PBE+D3(BJ) predicts that tetragonal platinum dibismuthide [I4/mmm] ((001) in-plane biaxial strain of -1%) has a density of states within about 0.2 eV of the Fermi level of 0.427 states/eV per atom, an energy relative to the unstrained cell of 2.000 meV/atom and a mean in-plane stress, positive in tension of -1.274 GPa.

PBE0@PBE gives alpha-gallium nitride a calculated smallest direct gap of 3.863 eV. In experiments on it, the band gap is 3.44 eV (direct).

PET-OMat-S (machine-learned potential) predicts that tetragonal Fe2CuSr3O6 [P4/mmm] ((001) in-plane biaxial strain of -1.6%) has an energy relative to the unstrained cell of 5.820 meV/atom and a mean in-plane stress, positive in tension of -4.000 GPa.

PET-OMat-S (machine-learned potential) gives a sheet of Co2Cl3Br3 (remark: without LO-TO splitting) a highest zone-center phonon of 329 cm-1.